Calculations on Mn2Fe5Al [I4/mmm] with HISS (remark: doubtful: the run may have ended in a false, metastable or unconverged electronic or spin state) yield a DOS near E_F (about ±0.2 eV) of 0.332 states/eV per atom, a near-E_F spin polarization of -46.39 % and a largest single-site spin moment (m_max) of 2.943 Bohr magnetons. With optB86b-vdW, we obtain for a thin (110)-oriented layer of Ni2AgSi (thickness: approx. 8 Å, indexing: ordered cell) a DOS near E_F (about ±0.2 eV) of 0.490 states/eV per atom. With HSE, we obtain for tetragonal V7Co [I4/mmm, no. 139] a DOS near E_F (about ±0.2 eV) of 0.635 states/eV per atom. Calculations on a (001)-oriented surface of monoclinic Ti8C2N [C2/m, no. 12] (film 9.0 angstroms in thickness) with AM05 yield a DOS near E_F (about ±0.2 eV) of 1.194 states/eV per atom. With v2-sregTM, we obtain for La3Al4Ge2 [C2/m] a DOS near E_F (about ±0.2 eV) of 0.358 states/eV per atom. Calculations on a (001)-oriented surface of monoclinic Y4CoPd [C2/c, no. 15] (film 5.1 angstroms in thickness) with HSE yield a DOS near E_F (about ±0.2 eV) of 0.521 states/eV per atom. With GGA-PBEsol, we obtain for a (11-20)-oriented surface of rhombohedral GeSi6C [R3m, no. 160] (film 5.5 angstroms in thickness) (remark: doubtful) a DOS near E_F (about ±0.2 eV) of 0.268 states/eV per atom. With GGA-PBEsol, we obtain for tetragonal GdFe2B2 [I4/mmm, no. 139] a DOS near E_F (about ±0.2 eV) of 0.831 states/eV per atom, a near-E_F spin polarization of -45.90 % and a largest single-site spin moment (m_max) of 6.989 Bohr magnetons. With r2SCAN+rVV10, we obtain for hexagonal Fe2Si (diiron silicide) [P-62m, no. 189] a DOS near E_F (about ±0.2 eV) of 0.393 states/eV per atom, a near-E_F spin polarization of -66.46 % and a largest single-site spin moment (m_max) of 2.580 Bohr magnetons. With HSE, we obtain for orthorhombic CaPdIn2 [Cmcm, no. 63] a DOS near E_F (about ±0.2 eV) of 0.344 states/eV per atom. Calculations on a (110)-oriented surface of tetragonal Co5CuGa4 [P4/mmm, no. 123] (film 8.0 angstroms in thickness) with HSE yield a DOS near E_F (about ±0.2 eV) of 0.157 states/eV per atom, a near-E_F spin polarization of 53.82 % and a largest single-site spin moment (m_max) of 1.970 Bohr magnetons. With DFT-LDA, we obtain for a (100)-oriented surface of stannite CFTS (film 8.1 angstroms in thickness) (remark: not the ground state) a DOS near E_F (about ±0.2 eV) of 0.678 states/eV per atom, a near-E_F spin polarization of -9.27 % and a largest single-site spin moment (m_max) of 2.790 Bohr magnetons. Calculations on a (100)-oriented surface of tetragonal BaZn2AsSb [P4/nmm, no. 129] (film 9.7 angstroms in thickness) with DFT-LDA (remark: doubtful) yield a DOS near E_F (about ±0.2 eV) of 0.380 states/eV per atom. Calculations on a sheet of Nb2WS5Se [Cm] (1 layer) with r²SCAN yield a DOS near E_F (about ±0.2 eV) of 0.625 states/eV per atom. Calculations on a (010)-oriented surface of monoclinic HgSn3SbP [P21/m, no. 11] (film 7.9 angstroms in thickness) with GAM yield a DOS near E_F (about ±0.2 eV) of 0.379 states/eV per atom. Calculations on a (010)-oriented surface of monoclinic ScPdAu4 [C2/m, no. 12] (film 4.3 angstroms in thickness) with r2SCAN+D3(BJ)-ATM yield a DOS near E_F (about ±0.2 eV) of 0.620 states/eV per atom. With TASK, we obtain for a (110)-oriented surface of tetragonal ordered Hf0.5Zr2.5Ru2 [P4/mmm, no. 123] (film 9.1 angstroms in thickness) a DOS near E_F (about ±0.2 eV) of 0.606 states/eV per atom. With GGA-PBEsol, we obtain for a thin (010)-oriented layer of Ru3Ga2Al (approximately 13 Å thick, {110} in cubic notation, with indium replacing the outermost gallium) a DOS near E_F (about ±0.2 eV) of 0.968 states/eV per atom. Calculations on a (100)-oriented surface of tetragonal MgAg2Cu [I4/mmm, no. 139] (film 8.0 angstroms in thickness) with r²SCAN yield a DOS near E_F (about ±0.2 eV) of 0.326 states/eV per atom. Calculations on hexagonal YbNiAl [P-62m, no. 189] with HSEsol yield a DOS near E_F (about ±0.2 eV) of 0.472 states/eV per atom. Calculations on a (010)-oriented surface of orthorhombic Y3Si [Pnma, no. 62] (film 4.5 angstroms in thickness) with GGA-PBEsol yield a DOS near E_F (about ±0.2 eV) of 1.692 states/eV per atom. With r²SCAN, we obtain for a (111)-oriented surface of cubic Pd3Ag [Pm-3m, no. 221] (film 6.8 angstroms in thickness) (remark: doubtful) a DOS near E_F (about ±0.2 eV) of 1.326 states/eV per atom. With GGA-PBEsol, we obtain for a (11-20)-oriented surface of trigonal Zr4CN3 [P-3m1, no. 164] (film 4.8 angstroms in thickness) a DOS near E_F (about ±0.2 eV) of 0.700 states/eV per atom. With HSE, we obtain for a (001)-oriented surface of monoclinic Ni3Si4 [C2/m, no. 12] (film 4.5 angstroms in thickness) a DOS near E_F (about ±0.2 eV) of 0.393 states/eV per atom.